r²SCAN gives a Zn vacancy containing extra H near the interface of amorphous HfO₂ on amorphous InGaZn₄O₇ (in the amorphous InGaZn₄O₇, 2.2 Å away from interface 1) (remark: one site in one model; a metastable level in HSE06; the glass itself may hold the carrier; the passivant doesn't stay bonded at the defect; the defect moves or rebonds away from this site; includes a wider rearrangement of the stack; the same calculation in HSE06 missed its lab check) a (+2/+1) charge transition level above the a-InGaZn₄O₇ VBM of 0.50 eV.
RPBE//r2SCAN+rVV10 gives the reaction Al* + 3 F* + 3 C2H6(g) → Al vacancy + Al(C2H5)3(g) + 3 HF(g) at a top Al atom (originally bonded to 3 F and 3 O) on F-terminated α-Al₂O₃(0001) (10.2 F/nm²) (rebuilt surface structure, A_cell = 1.37 nm²) (remark: r2SCAN+rVV10 missed its lab check on which materials etch; the starting site has a lower form; the surface has many rebuilt forms, and lower ones may exist) an overall energy of reaction per atom etched of 8.84 eV.
harmonic transition-state theory on optB88-vdW//rev-vdW-DF2 predicts that CH₃OH(a) → CH₂OH(a) + H(a) on IrAl(110)-Al/Ir (remark: the same calculation in rev-vdW-DF2 missed its lab check on barriers) has a log10 of the forward rate coefficient in s⁻¹ at 200 °C of 2.9, a log10 of the forward rate coefficient in s⁻¹ at 300 °C of 4.4, a log10 of the forward rate coefficient in s⁻¹ at 400 °C of 5.5, a log10 of the site-normalized backward rate constant in s⁻¹ at unit coverages, 300 °C of 2.2 and a log10 of the reaction probability per gas-surface collision at 300 °C of -4.9.
optB88-vdW//rev-vdW-DF2 gives the CN-covered Mo/N-terminated β-Mo₂N(001) surface (slab cell with a surface area of 1.08 nm²) (remark: not checked against measurements; the surface itself rearranges) a mean energy of formation per adspecies at a surface density of 10.2 nm⁻², relative to CH₄(g), NH₃(g) and H₂(g) of 2.27 eV, a mean energy of formation per adspecies at a surface density of 11.1 nm⁻², relative to CH₄(g), NH₃(g) and H₂(g) of 2.42 eV and a mean energy of formation per adspecies at a surface density of 13.0 nm⁻², relative to CH₄(g), NH₃(g) and H₂(g) of 2.67 eV.
harmonic transition-state theory on r2SCAN+rVV10//rev-vdW-DF2 gives the surface reaction CH₃NH* → CH₂NH* + H* on the Si-terminated IrSi(011) surface (axes b < a < c) (remark: the same calculation in rev-vdW-DF2 missed its lab check on barriers) a log10 of the forward rate coefficient in s⁻¹ at 200 °C of 4.5, a log10 of the forward rate coefficient in s⁻¹ at 300 °C of 5.7, a log10 of the forward rate coefficient in s⁻¹ at 400 °C of 6.7 and a log10 of the site-normalized backward rate constant in s⁻¹ at unit coverages, 300 °C of 9.1.
DFT-LDA gives calcium- and tantalum-codoped wurtzite GaN, with 33.3% and 16.7% of cation sites occupied, respectively (fully relaxed, single Ga₂₄Ca₁₆Ta₈N₄₈ SQS, single domain) (remark: not checked against measurements; functionals disagree widely) a piezoelectric coefficient e33 of 1.85 C/m².
r2SCAN ΔSCF predicts that S on O's site next to interstitial F in α-quartz SiO2 (P3221) (charge -1, atom: F with 1 Si at 1.68 Å, part of the defect) (remark: such values missed their lab check, which had only other elements) has a F 1s BE shift referenced to the fluorine-on-oxygen defect with charge +1 of -6.64 eV, a F 1s BE shift due to initial-state effects, relative to the F-on-O defect at q = +1 of -6.60 eV and a core-hole screening contribution to the F 1s binding-energy shift with respect to substitutional F_O with charge +1 of -0.04 eV.
r2SCAN-D4//ωB97X-D3(BJ) gives gaseous BCl3(NHMe2) (name: trichloro(dimethylamine)boron) (remark: not checked against measurements; the ion is at best metastable; a dipole-bound anion wouldn't show in this basis) an EA_ad (anion is a loosely bound fragment complex) of -0.27 eV.
HSE06-D3(BJ)//r2SCAN+rVV10 predicts that the reaction Ti(OCH3)2* + CH3OH(g) → Ti(OCH3)3* + H* (on O) at a top Ti atom (originally bonded to 5 O) on anatase TiO₂(101) without adsorbates (1.55 nm² slab cell) (remark: not checked against measurements; a state may be metastable; the last uptake includes an O atom's return to its site) has an energy change on ligand uptake of -0.34 eV.
LAK on r2SCAN geometries predicts that a Zn atom (bonded to 4 O; 3.86 Å from the defect) at an O vacancy holding two H (charge 0; as two H on metals; the missing O was bonded to 2 In and 2 Zn; nearest metals Zn at 2.1 Å, Zn at 2.2 Å, In at 2.2 Å, In at 2.5 Å and Zn at 3.5 Å) in amorphous In-Ga-Zn oxide (In:Ga:Zn = 1:1:2) (remark: such values missed their lab check; a learned potential made the glass) has a ⁶⁷Zn NMR quadrupolar coupling parameter C_Q of 11.4 MHz.
rev-vdW-DF2 predicts that MoOCl₄ adsorbed on Mo(321) with an O precoverage of 10.8 nm⁻² (slab cell with a surface area of 1.11 nm²) (remark: this method missed its lab check on clean surfaces; the layer rearranges into a higher form than its reference, and a lower one may exist; it may split as it lands) has a ΔE_ads (negative for stable adsorption) of -3.37 eV and a change in adsorption energy relative to the clean surface (positive = weaker binding) of 3.50 eV.
PBEsol + Boltzmann transport gives PdAl2 (Fm-3m) (remark: the same calculation in r2SCAN missed its lab check) a phonon contribution to the electrical resistivity at 295 K of 6.00 uOhm cm, a phonon contribution to the electrical resistivity at 373 K of 7.79 uOhm cm and a phonon contribution to the electrical resistivity at 673 K of 14.5 uOhm cm.